According to vdW-DF2, Heusler Ru2HfSn (Fm-3m) has a volume of 17.9 Å³/atom.